Simulation summary

GaSn2Si2 (I-4)
functional: r2SCAN+rVV10
B_0: 61 GPa

Cs8AuTl6In5 (C2/c)
functional: Boltzmann equation in r2SCAN+rVV10
fractional contribution of intermode tunnelling to κ_ph at room temperature from the phonon Boltzmann equation in r2SCAN: 35.95 %
ratio of maximum to minimum directional lattice thermal conductivity at room temperature from the Boltzmann transport equation with the r2SCAN functional: 1.07
lattice thermal conductivity along the least conductive direction at room temperature (BTE, r2SCAN): 0.20 W/m·K
average phonon linewidth-to-frequency ratio at room temperature from the Boltzmann transport equation with r2SCAN: 5.77 %
average κ_lat (r2SCAN+vdW, 300 K): 0.21 W/m·K

Li6Cu2ZnGe3 (Imm2)
functional: r2SCAN+rVV10
reflectance difference between polarizations at 633 nm: 6 points
a* minus b* in the CIE L*a*b* colour space: 58

CoAl3O6 (R3)
functional: DFT-HSE06
calculated lowest direct bandgap: 4.84 eV

Si2OS3 (C2)
functional: r2SCAN+D4
B_0: 34 GPa

CdSnGeP2Cl2 (P3m1)
functional: r2SCANh
atomic volume: 26.0 Å^3/atom

Bi2Te3 (R-3m)
functional: HSE06+D3
net magnetization: 0.00 μB/atom

Mg2Mo3O8 (P63mc), (11-20) facet
functional: r2SCAN+U
surface formation energy: 1.49 J/m²

ordered Mg0.75Zn0.25O (Pm-3m), temperature: 300, mass of: Zn, mass: 24.3
functional: Boltzmann equation in r2SCAN, with Zn's mass set to 24.3
orientation-averaged phonon thermal conductivity at room temperature from the Boltzmann transport equation using r²SCAN and a modified mass for one element: 39.69 W/m·K
phonon thermal conductivity κ_ph in the highest-κ direction at room temperature, from the Boltzmann equation with r2SCAN and a modified mass for one element: 39.69 W/m·K
lowest directional κ_L at room temperature (r2SCAN, phonon BTE, mass of one element altered): 39.69 W/m·K
lattice thermal conductivity anisotropy κ_max/κ_min at room temperature with one element's mass changed (BTE, r2SCAN): 1.00
r2SCAN BTE isotope-pure κ_ph at room temperature, averaged over directions, with one element assigned a different mass: 41.78 W/m·K
mean fractional linewidth ⟨Γ/ω⟩ at room temperature from the phonon BTE (r2SCAN, one element assigned a different mass): 1.06 %

Zr2CN (I41/amd)
functional: r2SCAN, from the optical spectrum
Drude plasma frequency: 5.91 eV

MgHgO2 (R-3m)
functional: DD-RSH-CAM with spin-orbit coupling
calculated smallest vertical gap relative to the band gap E_g, both from DD-RSH-CAM: 0.52 eV

Sr7LaPt2 (Cmmm), (1 0 0) facet
functional: DFT-r2SCAN
electron work function: 2.62 eV

Tl3BiF6 (P21/c)
functional: DFT-r2SCAN
net magnetization: 0.00 μB/atom

Ir3Si2 (P-3m1)
functional: DFT-r2SCAN
logarithmic average phonon frequency ω_log in r2SCAN: 16.5 meV
electron–phonon coupling constant times mean square phonon energy in r2SCAN: 113 meV²

ZrNb13N (P4/mmm), (111) surface
functional: DFT-r2SCAN
surface formation energy: 2.30 J/m²

RbLi2I2Br (P-4m2)
functional: r2SCAN+rVV10, an upper bound
polar well depth: 0.0 meV/atom
polarization switching barrier: 0.0 meV/atom

Cd2SbAs3 (C2), start: r²SCAN, carriers: holes
functional: G0W0 from r2SCAN, with spin-orbit coupling where it matters, averaged at 300 K, over all directions
direction-averaged hole mass from G0W0: 0.29 m0

β-PbTeO3, temperature: 300
functional: DFT-r2SCAN
maximum directional lattice thermal conductivity at room temperature from the Boltzmann transport equation with r2SCAN: 0.75 W/m·K
average LTC at room temperature excluding isotope scattering, from r2SCAN Boltzmann transport calculations: 0.71 W/m·K
Γ_4ph/Γ_total of heat-carrying phonons at room temperature (r2SCAN, BTE): 20.4 %
phonon mean-free-path at a normalised accumulated thermal conductivity of 0.5 at room temperature (Peierls–Boltzmann equation, r²SCAN): 8.1 nm
κ_L along a at room temperature (BTE, r2SCAN): 0.69 W/m·K
phonon thermal conductivity along b at room temperature from r²SCAN Boltzmann transport calculations: 0.69 W/m·K

Li3InP2 (I-42d), (1 1 0) facet
functional: DFT-r2SCAN
IP: 4.68 eV

ThMnB4 (Pbam), double counting: fixed, bands: r2scan, kelvin: 600
functional: r2SCAN+DMFT at 600 K with a fixed double counting
relative change in ρ at one-tenth of the assumed scattering rate: 57 %

TiO2-II (Pbcn), (110) surface
functional: DFT-r2SCAN
surface formation energy: 1.12 J/m²
experiment: TiO2 (rutile, P42/mnm): mean surface energy 2.2 J/m² (calorimetry)

Mg2CdV2O8 (P21/c)
functional: r2SCANh
ΔH_f: -2.52 eV per atom

BaGaAlO4 (P63), temperature: 600
functional: Boltzmann equation in the hybrid HSE06
mode-averaged relative phonon linewidth ⟨Γ/ω⟩ (HSE06 + BTE, 600 K): 26.79 %

wurtzite CdS (P63mc)
functional: r2SCAN+rVV10
D_calc: 4.79 g/cc
formation energy ΔE_cp relative to the most competing phases: -395 meV/atom
atomisation energy per atom: 2.99 eV per atom
experiment: density 4.82 g/cm³ (greenockite, hexagonal), cohesive energy 538 kJ/mol (heats of formation)

KAuBiBr (C2/m)
functional: optB86b-vdW
atomic volume: 32.1 Å^3/atom

Sc2NbB5 (Cmcm), (111) surface
functional: DFT-r2SCAN
surface formation energy: 2.81 J/m²

KSr2Hg2V3O12 (I41/acd)
functional: DFT-r2SCAN
B_0: 83 GPa

CaInF3 (R3m)
functional: an optimally tuned hybrid (PBE-based, with a spin-orbit correction)
calculated band gap indirectness (E_dir − E_g) from the optimally tuned hybrid: 0.49 eV

SiC (R-3m), temperature: 900, bands: hse06, carriers: holes, doping: 19
functional: r2SCAN's bands fitted to HSE06's (with spin-orbit coupling)
E_g of the adopted band structure in HSE06 with spin-orbit interaction: 1.78 eV

DyMg2Ir3 (P-3m1)
functional: DFT-r2SCAN
line resistivity at 8 nm linewidth and 300 K (square cross-section, r2SCAN): 20.0 μΩ-cm

KBaYWO6 (F-43m), (311) surface
functional: DFT-r2SCAN
remark: may be polar
surface formation energy: 1.37 J/m²

ilmenite-type CuVO3 (R-3), temperature: 300
functional: Boltzmann equation in r2SCAN+U
average lattice thermal conductivity at room temperature (r2SCAN+U): 3.72 W/m·K
minimum over directions of the lattice thermal conductivity κ_l at room temperature from Boltzmann transport using r2SCAN with a Hubbard U correction: 2.36 W/m·K
κ_lat anisotropy ratio (max/min) at room temperature from BTE calculations using r2SCAN with a Hubbard U correction: 1.87
r2SCAN+U BTE mode-averaged phonon linewidth normalized by frequency at room temperature: 4.60 %
coherence fraction κ_C/κ_L at room temperature (r2SCAN+U, BTE): 14.00 %